WCo₃ [Pmmn], (100) face, film thickness 4.0 Å by DFT (r2SCAN) -> density of states within about 0.2 eV of the Fermi energy 0.845 states/eV per atom, spin polarization around the Fermi energy -21.03 %, highest spin moment of any atom 1.378 μ_B
Hf₂GeSiO₈ [Cmmm], neutral oxygen vacancy (V_O) (next to 1 Ge, 1 Hf and 1 Si), 24-atom simulation cell by DFT (r2SCAN) -> average displacement of first-nearest-neighbor atoms away from the defect site 0.082 angstrom, largest displacement of a host atom 0.665 angstrom
MgLaInSiO₆ [I-4] by DFT (r2SCAN) -> atomic volume 10.5 A^3/atom
IrSn₂ [Fm-3m], substitutional indium on the tin site (In_Sn), 1/16 substitution by DFT-PBEsol -> substitution energy E_sub 0.18 eV
CdZn3Te4 [Cm] by hybrid DFT (HSE06) -> unit-cell edge length a 14.66 angstrom, cell length b 4.412 angstrom, cell parameter along the c axis 7.664 angstrom, ρ 5.571 g cm⁻³, mean NN distance 2.678 angstrom, interaxial angle β in the conventional cell 99.92 degrees
RbAgInCl₆ [C2], (100) face, film thickness 6.9 Å by hybrid DFT (HSE06) -> theoretical energy gap 0.00 eV
CdHg6SeTeS5 [Cm] by PET-OMat-S+D3(BJ) (machine-learned potential) -> maximum phonon frequency at Γ (simulation cell) 273.1 cm-1, energy of mixing ΔE_mix (reference states: CdHg₆SeTe₆ and CdHg₆SeS₆, both in space group Imm2) 4.099 meV per atom
BiAlO₃ [Pcca], (001) face, film thickness 9.8 Å by SOGGA -> conduction band minimum below the vacuum level 3.34 eV